Calculated properties

[DFT (r2SCAN)] Mg-doped Σ5 (210)[001] symmetric tilt grain boundary in fcc Rh, 1.24 solute atoms per nm² (remark: this method missed its lab check): min. E_seg, E(most stable segregation site) − E(most stable site in bulk Rh) = -0.43 eV